Simulation summary

With r2SCAN, we obtain for an AgCuSn(001) slab [I4/mmm] (12.6 Å slab) a work function φ of 4.37 eV.

With PBE, we obtain for the (010) surface of ZrTiNbN3 [Imm2] (6.6 Å film) a work function φ of 2.74 eV.

With PBEsol, we obtain for a Ru₂Pt(110) slab [C2/m] (7.8 Å slab) a work function φ of 4.74 eV.

With r2SCAN, we obtain for a Ti₂GaAs₃(112̄0) slab [P6̄m2] (7.2 Å slab) a work function φ of 4.87 eV.